Simulation summary

Calculations on orthorhombic Ba$_{2}$GeTeSe$_{5}$ (Cmc2$_{1}$) with r²SCAN+rVV10 yield a density of states at the Fermi level of 0.12 per eV per atom.
Calculations on monoclinic Ba$_{2}$SnIr$_{3}$O$_{12}$ (C2) with r2SCAN yield a volume per atom of 14.4 Å³/atom.
Calculations on orthorhombic MoNi$_{2}$Rh (Pmmn) with r2SCAN yield a worst-axis resistivity scaling figure of merit ρ$_{0}$ × λ of 19.3 ×10⁻¹⁶ Ω m².
Calculations on Ni2PdCu3 (R-3m) with r2SCAN yield a plasma frequency of 5.22 eV, an rms electron group velocity at E$_{F}$ of 4.30 ×10⁵ m/s, an electrical resistivity times electron MFP of 9.50 ×10⁻¹⁶ Ω m², a lowest Drude plasma frequency of 4.78 eV, a maximum plasma frequency of 5.43 eV and a ρλ along the most favorable axis of 9.05 ×10⁻¹⁶ Ω m².